r2SCAN gives Al2ZnCu4Fe (P4/mmm, #123) a net magnetic moment of 0.4 μB per atom.

r2SCAN gives La2YRh (Cmcm) a net magnetic moment of 0.1 μB per atom.

r2SCAN gives ZnCoGd2As2O2 (P-4m2, #115) a net magnetic moment of 0.0 μB per atom.

r2SCAN+U+rVV10 predicts that VTlNa2Br6 (P1, #1) has a net magnetic moment of 0.2 μB per atom.